Simulation summary

Within r2SCAN meta-GGA, the (110) surface of VW3 in Fm-3m (4.4 Å film) is found to have a mean distance to the nearest neighbour of 2.562 Å, a distance between the film's outermost nuclei of 2.076 Å and a shortest distance between two atoms of 2.552 Å. Within r2SCAN meta-GGA, the (010) surface of Zr₂PtGe in P2₁/m (5.9 Å film) is found to have a mean distance to the nearest neighbour of 2.664 Å, a distance between the film's outermost nuclei of 4.209 Å and a shortest distance between two atoms of 2.647 Å. Within DFT (PBEsol), the (11-20) surface of Ir2CoAl in P3m1 (8.1 Å film) is found to have a mean distance to the nearest neighbour of 2.456 Å, a distance between the film's outermost nuclei of 7.034 Å and a shortest distance between two atoms of 2.361 Å. Within HSE06 hybrid DFT, the (001) surface of CsTlF₂ in C2/m (10.8 Å film) is found to have a mean distance to the nearest neighbour of 2.562 Å, a distance between the film's outermost nuclei of 9.428 Å and a shortest distance between two atoms of 2.369 Å. Within r2SCAN meta-GGA, the (101̄0) surface of Mg₃Y₄Bi in R3̄m (7.7 Å film) is found to have a mean distance to the nearest neighbour of 3.180 Å, a distance between the film's outermost nuclei of 6.682 Å and a shortest distance between two atoms of 3.086 Å. A (100)-cut slab of CaRuP (about 12 Å thick (on the ordered crystal's own axes), with Mg for the outermost Ca) was studied in DFT (PBEsol), where its mean distance to the nearest neighbour equals 2.514 Å, its height between the outermost atoms equals 10.04 Å and its distance from a replaced site to the nearest atom of the rest of the film equals 2.795 Å. The (110) surface of Hf3TaNi2 in Fmm2 (4.4 Å film) was studied in r2SCAN meta-GGA, where its mean distance to the nearest neighbour equals 2.501 Å, its distance between the film's outermost nuclei equals 3.131 Å and its shortest distance between two atoms equals 2.411 Å. The (112̄0) surface of BaPtTeO₆ in P312 (5.3 Å film) was studied in HSE06 hybrid DFT, where its mean distance to the nearest neighbour equals 1.907 Å, its distance between the film's outermost nuclei equals 4.829 Å and its shortest distance between two atoms equals 1.782 Å. The (110) surface of V₂Cr₂GaSe₈ in Imm2 (5.0 Å film) was studied in r2SCAN meta-GGA, where its mean distance to the nearest neighbour equals 2.401 Å, its distance between the film's outermost nuclei equals 3.048 Å and its shortest distance between two atoms equals 2.326 Å. Within r2SCAN meta-GGA, the (110) surface of PdAu₃Al in C2/m (11.4 Å film) is found to have a mean distance to the nearest neighbour of 2.569 Å, a distance between the film's outermost nuclei of 10.69 Å and a shortest distance between two atoms of 2.419 Å. Within rVV10, a nanosheet of VTeSe₄ in C2/m (2 layers) is found to have a mean distance to the nearest neighbour of 2.604 Å, a height between the outermost atoms of 9.195 Å and a mean spacing of the layers of 6.040 Å. The (101̄1) surface of RuPt in R3̄m (9.3 Å film) was studied in r2SCAN meta-GGA, where its mean distance to the nearest neighbour equals 2.622 Å, its distance between the film's outermost nuclei equals 8.624 Å and its shortest distance between two atoms equals 2.513 Å. Within r2SCAN meta-GGA, the (110) surface of SnTe₃ in P4/mmm (12.6 Å film) is found to have a mean distance to the nearest neighbour of 3.033 Å, a distance between the film's outermost nuclei of 9.556 Å and a shortest distance between two atoms of 2.944 Å. Within r2SCAN meta-GGA, the (100) surface of Y₂RhSn in P2₁/m (17.4 Å film) is found to have a mean distance to the nearest neighbour of 2.790 Å, a distance between the film's outermost nuclei of 16.16 Å and a shortest distance between two atoms of 2.729 Å. Within r2SCAN meta-GGA, the (110) surface of PtPd₄Cu₄ in I4/mmm (11.4 Å film) is found to have a mean distance to the nearest neighbour of 2.616 Å, a distance between the film's outermost nuclei of 9.470 Å and a shortest distance between two atoms of 2.570 Å. The (100) surface of SrNi₂Si₂N in I4/mmm (5.7 Å film) was studied in r2SCAN meta-GGA, where its mean distance to the nearest neighbour equals 2.033 Å, its distance between the film's outermost nuclei equals 4.001 Å and its shortest distance between two atoms equals 1.686 Å.